DFT results

* Pd2AgSn2 (P-3m1), (10-10) surface, 3.9 Å film: DFT-LDA work function 4.76 eV
* La4SbSe2S (Fmmm): N12 density of states N(E) averaged over approximately E$_{F}$ ± 0.4 eV 0.880 states/eV per atom
* Bi2Te3-type In$_{2}$Te$_{3}$, copper replacing indium ($\mathrm{Cu_{In}}$), 1 out of 14: HSE06+D3(BJ) density of states N(E) averaged over approximately E$_{F}$ ± 0.4 eV 0.302 states/eV per atom
* Cu$_{3}$AgSr$_{2}$As$_{4}$ (C222, #21): r2SCAN meta-GGA a 6.138 Å, length of lattice vector b 6.170 Å, unit cell dimension c 10.28 Å
* PdNaKS$_{2}$ (Cmc2$_{1}$, #36): DFT (PBEsol) volume per atom 21.9 Å³/atom
* Bi$_{2}$Sr$_{4}$Sb (I$\bar{4}$2d, #122), neutral vacant antimony site ($\mathrm{Va_{Sb}}$), 28-atom supercell, elemental reference states: r2SCAN meta-GGA formation energy E$_{f}$ 0.84 eV
* Mo$_{7}$Nb (R$\bar{3}$m, #166), neutral boron interstitial ($\mathrm{B_{i}}$), 32 atoms/cell: r2SCAN meta-GGA largest host-atom relaxation distance 0.394 Å
* Cu$_{2}$Rh (P$\bar{3}$m1, #164): r2SCAN meta-GGA a 2.618 Å, unit cell dimension c 6.269 Å, ρ 10.26 g/cm3, average distance from each atom to its closest neighbor 2.542 Å, shortest interatomic distance d$_{min}$ 2.504 Å
* Ti$_{4}$LaBa$_{3}$O$_{12}$ (P4/mmm, #123), hafnium replacing barium ($\mathrm{Hf_{Ba}}$) (site 2 of 3), 1 out of 6: HSE12 density of states N(E) averaged over approximately E$_{F}$ ± 0.4 eV 0.237 states/eV per atom
* Au$_{4}$Pd$_{3}$Sc$_{2}$ (C2/m, #12), (001) face, 8.0-Å-thick slab: DFT (PBEsol) density of states N(E) averaged over approximately E$_{F}$ ± 0.2 eV 0.431 states/eV per atom
* YInSnBr6 (P312), neutral Br vacancy, 27-atom cell: r2SCAN meta-GGA theoretical widest gap in the density of states around E$_{F}$ 1.473 eV, theoretical E$_{LUMO}$ − E$_{HOMO}$ 1.225 eV
* Fe$_{2}$B (I4/mcm, #140), palladium replacing iron ($\mathrm{Pd_{Fe}}$), 1 out of 16: r2SCAN meta-GGA (remark: doubtful) substitutional energy 0.79 eV